Simulation summary

Boltzmann equation in PET-MAD, on a structure that the potential relaxed and DFT didn't gives the cesium lutetium magnesium selenide CsLuMg₂Se₄ (space group #164) (temperature: 300) a coherence fraction κ_C/κ_L at 300 K (MLIP, BTE) of 2.00 %, a proportion of heat-carrying phonon scattering due to 4-phonon interactions at 300 K (Peierls-Boltzmann equation, machine-learning force field) of 9.0 %, a Λ_50 at 300 K (phonon BTE, MLIP) of 27.2 nm, a BTE-calculated a-axis lattice thermal conductivity κ_L at T = 300 K using a machine learning potential (MLP) of 5.21 W/m·K, a lattice contribution to the thermal conductivity along b at 300 K (Boltzmann transport, ML interatomic potential) of 5.21 W/m·K and a MLIP-based BTE lattice thermal conductivity along c at 300 K of 2.03 W/m·K.

Boltzmann equation in PET-MAD, on a structure that the potential relaxed and DFT didn't gives Be₂Si₂As₃P (space group #25) (temperature: 300) a coherence fraction κ_C/κ_L at 300 K (MLIP, BTE) of 0.06 %, a proportion of heat-carrying phonon scattering due to 4-phonon interactions at 300 K (Peierls-Boltzmann equation, machine-learning force field) of 7.5 %, a Λ_50 at 300 K (phonon BTE, MLIP) of 386.9 nm, a BTE-calculated a-axis lattice thermal conductivity κ_L at T = 300 K using a machine learning potential (MLP) of 118.95 W/m·K, a lattice contribution to the thermal conductivity along b at 300 K (Boltzmann transport, ML interatomic potential) of 117.10 W/m·K and a MLIP-based BTE lattice thermal conductivity along c at 300 K of 68.31 W/m·K.

Boltzmann equation in PET-MAD, on a structure that the potential relaxed and DFT didn't predicts that the hafnium platinum silicide HfPtSi (space group #216) (temperature: 300) has a coherence fraction κ_C/κ_L at 300 K (MLIP, BTE) of 0.24 %, a proportion of heat-carrying phonon scattering due to 4-phonon interactions at 300 K (Peierls-Boltzmann equation, machine-learning force field) of 6.4 %, a Λ_50 at 300 K (phonon BTE, MLIP) of 153.8 nm, a BTE-calculated a-axis lattice thermal conductivity κ_L at T = 300 K using a machine learning potential (MLP) of 29.14 W/m·K, a lattice contribution to the thermal conductivity along b at 300 K (Boltzmann transport, ML interatomic potential) of 29.14 W/m·K and a MLIP-based BTE lattice thermal conductivity along c at 300 K of 29.14 W/m·K.

Boltzmann equation in PET-MAD, on a structure that the potential relaxed and DFT didn't predicts that Cs₈AuIn₅Ga₆ intermetallic (space group #167) (temperature: 300) has a coherence fraction κ_C/κ_L at 300 K (MLIP, BTE) of 25.71 %, a proportion of heat-carrying phonon scattering due to 4-phonon interactions at 300 K (Peierls-Boltzmann equation, machine-learning force field) of 6.3 %, a Λ_50 at 300 K (phonon BTE, MLIP) of 17.2 nm, a BTE-calculated a-axis lattice thermal conductivity κ_L at T = 300 K using a machine learning potential (MLP) of 0.31 W/m·K, a lattice contribution to the thermal conductivity along b at 300 K (Boltzmann transport, ML interatomic potential) of 0.31 W/m·K and a MLIP-based BTE lattice thermal conductivity along c at 300 K of 0.31 W/m·K.

Boltzmann equation in PET-OMat, on a structure that the potential relaxed and DFT didn't gives the copper tantalum oxide CuTa₂O₆ (space group #14) (temperature: 300) a coherence fraction κ_C/κ_L at 300 K (MLIP, BTE) of 15.81 %, a proportion of heat-carrying phonon scattering due to 4-phonon interactions at 300 K (Peierls-Boltzmann equation, machine-learning force field) of 9.4 %, a Λ_50 at 300 K (phonon BTE, MLIP) of 13.1 nm, a BTE-calculated a-axis lattice thermal conductivity κ_L at T = 300 K using a machine learning potential (MLP) of 3.51 W/m·K, a lattice contribution to the thermal conductivity along b at 300 K (Boltzmann transport, ML interatomic potential) of 3.75 W/m·K and a MLIP-based BTE lattice thermal conductivity along c at 300 K of 3.17 W/m·K.

Boltzmann equation in PET-MAD, on a structure that the potential relaxed and DFT didn't gives the calcium tin oxide CaSnO₃ (space group #63) (temperature: 300) a coherence fraction κ_C/κ_L at 300 K (MLIP, BTE) of 2.54 %, a proportion of heat-carrying phonon scattering due to 4-phonon interactions at 300 K (Peierls-Boltzmann equation, machine-learning force field) of 5.6 %, a Λ_50 at 300 K (phonon BTE, MLIP) of 26.5 nm, a BTE-calculated a-axis lattice thermal conductivity κ_L at T = 300 K using a machine learning potential (MLP) of 19.01 W/m·K, a lattice contribution to the thermal conductivity along b at 300 K (Boltzmann transport, ML interatomic potential) of 8.77 W/m·K and a MLIP-based BTE lattice thermal conductivity along c at 300 K of 13.11 W/m·K. In the lab, CaSnO3 (Pnma) shows a thermal conductivity of 0.0302 W/(cm K) (317.9 K, specimen density 5.08 g/cm3, 0.57% water absorption, second run) and a thermal conductivity of 0.0327 W/(cm K) (ceramic, 318.7 K, sample density 5.08 g/cm3, water absorption 0.57%, longitudinal heat flow).

Boltzmann equation in PET-MAD, on a structure that the potential relaxed and DFT didn't predicts that K₂B₂S₅ (space group #60) (temperature: 300) has a coherence fraction κ_C/κ_L at 300 K (MLIP, BTE) of 53.13 %, a proportion of heat-carrying phonon scattering due to 4-phonon interactions at 300 K (Peierls-Boltzmann equation, machine-learning force field) of 18.4 %, a Λ_50 at 300 K (phonon BTE, MLIP) of 5.1 nm, a BTE-calculated a-axis lattice thermal conductivity κ_L at T = 300 K using a machine learning potential (MLP) of 0.57 W/m·K, a lattice contribution to the thermal conductivity along b at 300 K (Boltzmann transport, ML interatomic potential) of 0.40 W/m·K and a MLIP-based BTE lattice thermal conductivity along c at 300 K of 0.38 W/m·K.

Boltzmann equation in PET-OMat, on a structure that the potential relaxed and DFT didn't gives Mg4NiO5 (space group Immm) (temperature: 300) a coherence fraction κ_C/κ_L at 300 K (MLIP, BTE) of 3.56 %, a proportion of heat-carrying phonon scattering due to 4-phonon interactions at 300 K (Peierls-Boltzmann equation, machine-learning force field) of 6.7 %, a Λ_50 at 300 K (phonon BTE, MLIP) of 59.7 nm, a BTE-calculated a-axis lattice thermal conductivity κ_L at T = 300 K using a machine learning potential (MLP) of 21.80 W/m·K, a lattice contribution to the thermal conductivity along b at 300 K (Boltzmann transport, ML interatomic potential) of 29.43 W/m·K and a MLIP-based BTE lattice thermal conductivity along c at 300 K of 20.06 W/m·K.

Boltzmann equation in PET-MAD, on a structure that the potential relaxed and DFT didn't predicts that YCuZnP2 (space group P3m1) (temperature: 300) has a coherence fraction κ_C/κ_L at 300 K (MLIP, BTE) of 1.84 %, a proportion of heat-carrying phonon scattering due to 4-phonon interactions at 300 K (Peierls-Boltzmann equation, machine-learning force field) of 24.5 %, a Λ_50 at 300 K (phonon BTE, MLIP) of 39.5 nm, a BTE-calculated a-axis lattice thermal conductivity κ_L at T = 300 K using a machine learning potential (MLP) of 5.96 W/m·K, a lattice contribution to the thermal conductivity along b at 300 K (Boltzmann transport, ML interatomic potential) of 5.96 W/m·K and a MLIP-based BTE lattice thermal conductivity along c at 300 K of 3.33 W/m·K.

Boltzmann equation in PET-OMat, on a structure that the potential relaxed and DFT didn't gives NiTeO₃ (space group #62) (temperature: 300) a coherence fraction κ_C/κ_L at 300 K (MLIP, BTE) of 10.60 %, a proportion of heat-carrying phonon scattering due to 4-phonon interactions at 300 K (Peierls-Boltzmann equation, machine-learning force field) of 4.9 %, a Λ_50 at 300 K (phonon BTE, MLIP) of 18.8 nm, a BTE-calculated a-axis lattice thermal conductivity κ_L at T = 300 K using a machine learning potential (MLP) of 3.14 W/m·K, a lattice contribution to the thermal conductivity along b at 300 K (Boltzmann transport, ML interatomic potential) of 3.70 W/m·K and a MLIP-based BTE lattice thermal conductivity along c at 300 K of 3.56 W/m·K.

Boltzmann equation in PET-MAD, on a structure that the potential relaxed and DFT didn't gives CsHgP (space group Cmcm) (temperature: 300) a coherence fraction κ_C/κ_L at 300 K (MLIP, BTE) of 8.58 %, a proportion of heat-carrying phonon scattering due to 4-phonon interactions at 300 K (Peierls-Boltzmann equation, machine-learning force field) of 16.7 %, a Λ_50 at 300 K (phonon BTE, MLIP) of 6.3 nm, a BTE-calculated a-axis lattice thermal conductivity κ_L at T = 300 K using a machine learning potential (MLP) of 0.84 W/m·K, a lattice contribution to the thermal conductivity along b at 300 K (Boltzmann transport, ML interatomic potential) of 0.47 W/m·K and a MLIP-based BTE lattice thermal conductivity along c at 300 K of 1.11 W/m·K.

Boltzmann equation in PET-MAD, on a structure that the potential relaxed and DFT didn't gives the lithium beryllium arsenide LiBeAs (space group #194) (temperature: 300) a coherence fraction κ_C/κ_L at 300 K (MLIP, BTE) of 3.50 %, a proportion of heat-carrying phonon scattering due to 4-phonon interactions at 300 K (Peierls-Boltzmann equation, machine-learning force field) of 22.1 %, a Λ_50 at 300 K (phonon BTE, MLIP) of 9.4 nm, a BTE-calculated a-axis lattice thermal conductivity κ_L at T = 300 K using a machine learning potential (MLP) of 6.30 W/m·K, a lattice contribution to the thermal conductivity along b at 300 K (Boltzmann transport, ML interatomic potential) of 6.30 W/m·K and a MLIP-based BTE lattice thermal conductivity along c at 300 K of 1.72 W/m·K.

Boltzmann equation in PET-MAD, on a structure that the potential relaxed and DFT didn't predicts that Li3Nb3MoRu4Ge4 (space group R3m) (temperature: 300) has a coherence fraction κ_C/κ_L at 300 K (MLIP, BTE) of 2.12 %, a proportion of heat-carrying phonon scattering due to 4-phonon interactions at 300 K (Peierls-Boltzmann equation, machine-learning force field) of 4.0 %, a Λ_50 at 300 K (phonon BTE, MLIP) of 50.9 nm, a BTE-calculated a-axis lattice thermal conductivity κ_L at T = 300 K using a machine learning potential (MLP) of 14.52 W/m·K, a lattice contribution to the thermal conductivity along b at 300 K (Boltzmann transport, ML interatomic potential) of 14.52 W/m·K and a MLIP-based BTE lattice thermal conductivity along c at 300 K of 16.30 W/m·K.

Boltzmann equation in PET-MAD, on a structure that the potential relaxed and DFT didn't predicts that KF (space group Fm-3m) (temperature: 300) has a coherence fraction κ_C/κ_L at 300 K (MLIP, BTE) of 1.83 %, a proportion of heat-carrying phonon scattering due to 4-phonon interactions at 300 K (Peierls-Boltzmann equation, machine-learning force field) of 26.1 %, a Λ_50 at 300 K (phonon BTE, MLIP) of 11.9 nm, a BTE-calculated a-axis lattice thermal conductivity κ_L at T = 300 K using a machine learning potential (MLP) of 7.14 W/m·K, a lattice contribution to the thermal conductivity along b at 300 K (Boltzmann transport, ML interatomic potential) of 7.14 W/m·K and a MLIP-based BTE lattice thermal conductivity along c at 300 K of 7.14 W/m·K. Experimentally, it has a thermal conductivity of 7.1 W/(m K) (NaCl structure, 298 K).

Boltzmann equation in PET-MAD, on a structure that the potential relaxed and DFT didn't predicts that Cs₂MgBr₂Cl₂ (space group #139) (temperature: 300) has a coherence fraction κ_C/κ_L at 300 K (MLIP, BTE) of 11.93 %, a proportion of heat-carrying phonon scattering due to 4-phonon interactions at 300 K (Peierls-Boltzmann equation, machine-learning force field) of 12.8 %, a Λ_50 at 300 K (phonon BTE, MLIP) of 9.8 nm, a BTE-calculated a-axis lattice thermal conductivity κ_L at T = 300 K using a machine learning potential (MLP) of 1.29 W/m·K, a lattice contribution to the thermal conductivity along b at 300 K (Boltzmann transport, ML interatomic potential) of 1.29 W/m·K and a MLIP-based BTE lattice thermal conductivity along c at 300 K of 0.46 W/m·K.

Boltzmann equation in PET-MAD, on a structure that the potential relaxed and DFT didn't gives GaAs (space group F-43m) (temperature: 300) a coherence fraction κ_C/κ_L at 300 K (MLIP, BTE) of 0.55 %, a proportion of heat-carrying phonon scattering due to 4-phonon interactions at 300 K (Peierls-Boltzmann equation, machine-learning force field) of 12.2 %, a Λ_50 at 300 K (phonon BTE, MLIP) of 142.8 nm, a BTE-calculated a-axis lattice thermal conductivity κ_L at T = 300 K using a machine learning potential (MLP) of 36.52 W/m·K, a lattice contribution to the thermal conductivity along b at 300 K (Boltzmann transport, ML interatomic potential) of 36.52 W/m·K and a MLIP-based BTE lattice thermal conductivity along c at 300 K of 36.52 W/m·K. As measured, it has a thermal conductivity of 0.44 W/(cm K) (zincblende, 300 K) and a thermal conductivity of 48 W/(m K).

Boltzmann equation in PET-MAD, on a structure that the potential relaxed and DFT didn't gives Li₅BaYCdBiSb₃ (space group #156) (temperature: 300) a coherence fraction κ_C/κ_L at 300 K (MLIP, BTE) of 19.74 %, a proportion of heat-carrying phonon scattering due to 4-phonon interactions at 300 K (Peierls-Boltzmann equation, machine-learning force field) of 13.1 %, a Λ_50 at 300 K (phonon BTE, MLIP) of 17.6 nm, a BTE-calculated a-axis lattice thermal conductivity κ_L at T = 300 K using a machine learning potential (MLP) of 0.97 W/m·K, a lattice contribution to the thermal conductivity along b at 300 K (Boltzmann transport, ML interatomic potential) of 0.97 W/m·K and a MLIP-based BTE lattice thermal conductivity along c at 300 K of 0.61 W/m·K.

Boltzmann equation in PET-MAD, on a structure that the potential relaxed and DFT didn't gives the strontium thorium vanadium oxide SrThV₂O₈ (space group #82) (temperature: 300) a coherence fraction κ_C/κ_L at 300 K (MLIP, BTE) of 7.30 %, a proportion of heat-carrying phonon scattering due to 4-phonon interactions at 300 K (Peierls-Boltzmann equation, machine-learning force field) of 4.2 %, a Λ_50 at 300 K (phonon BTE, MLIP) of 26.5 nm, a BTE-calculated a-axis lattice thermal conductivity κ_L at T = 300 K using a machine learning potential (MLP) of 4.65 W/m·K, a lattice contribution to the thermal conductivity along b at 300 K (Boltzmann transport, ML interatomic potential) of 4.65 W/m·K and a MLIP-based BTE lattice thermal conductivity along c at 300 K of 3.27 W/m·K.

Boltzmann equation in PET-MAD, on a structure that the potential relaxed and DFT didn't predicts that LiScSn intermetallic (space group #216) (temperature: 300) has a coherence fraction κ_C/κ_L at 300 K (MLIP, BTE) of 0.14 %, a proportion of heat-carrying phonon scattering due to 4-phonon interactions at 300 K (Peierls-Boltzmann equation, machine-learning force field) of 36.4 %, a Λ_50 at 300 K (phonon BTE, MLIP) of 2426.5 nm, a BTE-calculated a-axis lattice thermal conductivity κ_L at T = 300 K using a machine learning potential (MLP) of 37.77 W/m·K, a lattice contribution to the thermal conductivity along b at 300 K (Boltzmann transport, ML interatomic potential) of 37.77 W/m·K and a MLIP-based BTE lattice thermal conductivity along c at 300 K of 37.77 W/m·K.

Boltzmann equation in PET-MAD, on a structure that the potential relaxed and DFT didn't gives the silver rhodium iridium oxide Ag₂RhIrO₄ (space group #162) (temperature: 300, grain: 50) a coherence fraction κ_C/κ_L at 300 K (MLIP, BTE) of 1.85 %, a proportion of heat-carrying phonon scattering due to 4-phonon interactions at 300 K (Peierls-Boltzmann equation, machine-learning force field) of 12.2 %, a Λ_50 at 300 K (phonon BTE, MLIP) of 81.6 nm, a BTE-calculated a-axis lattice thermal conductivity κ_L at T = 300 K using a machine learning potential (MLP) of 30.51 W/m·K, a lattice contribution to the thermal conductivity along b at 300 K (Boltzmann transport, ML interatomic potential) of 30.51 W/m·K and a MLIP-based BTE lattice thermal conductivity along c at 300 K of 18.34 W/m·K.

Boltzmann equation in PET-MAD, on a structure that the potential relaxed and DFT didn't gives LiBSe₂ (space group #115) (temperature: 300, grain: 20) a coherence fraction κ_C/κ_L at 300 K (MLIP, BTE) of 0.00 %, a proportion of heat-carrying phonon scattering due to 4-phonon interactions at 300 K (Peierls-Boltzmann equation, machine-learning force field) of 6.0 %, a Λ_50 at 300 K (phonon BTE, MLIP) of 80.5 nm, a BTE-calculated a-axis lattice thermal conductivity κ_L at T = 300 K using a machine learning potential (MLP) of 45.90 W/m·K, a lattice contribution to the thermal conductivity along b at 300 K (Boltzmann transport, ML interatomic potential) of 45.90 W/m·K and a MLIP-based BTE lattice thermal conductivity along c at 300 K of 16.98 W/m·K.

Boltzmann equation in PET-MAD, on a structure that the potential relaxed and DFT didn't predicts that the thallium lanthanum telluride TlLaTe₂ (space group #166) (temperature: 300) has a coherence fraction κ_C/κ_L at 300 K (MLIP, BTE) of 11.30 %, a proportion of heat-carrying phonon scattering due to 4-phonon interactions at 300 K (Peierls-Boltzmann equation, machine-learning force field) of 23.6 %, a Λ_50 at 300 K (phonon BTE, MLIP) of 5.3 nm, a BTE-calculated a-axis lattice thermal conductivity κ_L at T = 300 K using a machine learning potential (MLP) of 0.61 W/m·K, a lattice contribution to the thermal conductivity along b at 300 K (Boltzmann transport, ML interatomic potential) of 0.61 W/m·K and a MLIP-based BTE lattice thermal conductivity along c at 300 K of 0.33 W/m·K.

Boltzmann equation in PET-MAD, on a structure that the potential relaxed and DFT didn't predicts that ordered Mg₀.₅Cd₀.₅S (space group #31) (temperature: 300) has a coherence fraction κ_C/κ_L at 300 K (MLIP, BTE) of 3.04 %, a proportion of heat-carrying phonon scattering due to 4-phonon interactions at 300 K (Peierls-Boltzmann equation, machine-learning force field) of 15.2 %, a Λ_50 at 300 K (phonon BTE, MLIP) of 36.3 nm, a BTE-calculated a-axis lattice thermal conductivity κ_L at T = 300 K using a machine learning potential (MLP) of 8.87 W/m·K, a lattice contribution to the thermal conductivity along b at 300 K (Boltzmann transport, ML interatomic potential) of 3.43 W/m·K and a MLIP-based BTE lattice thermal conductivity along c at 300 K of 8.15 W/m·K.

Boltzmann equation in PET-MAD, on a structure that the potential relaxed and DFT didn't predicts that the lead hafnium vanadium oxide PbHfV₂O₈ (space group #2) (temperature: 300) has a coherence fraction κ_C/κ_L at 300 K (MLIP, BTE) of 34.43 %, a proportion of heat-carrying phonon scattering due to 4-phonon interactions at 300 K (Peierls-Boltzmann equation, machine-learning force field) of 4.7 %, a Λ_50 at 300 K (phonon BTE, MLIP) of 3.0 nm, a BTE-calculated a-axis lattice thermal conductivity κ_L at T = 300 K using a machine learning potential (MLP) of 1.80 W/m·K, a lattice contribution to the thermal conductivity along b at 300 K (Boltzmann transport, ML interatomic potential) of 1.55 W/m·K and a MLIP-based BTE lattice thermal conductivity along c at 300 K of 1.50 W/m·K.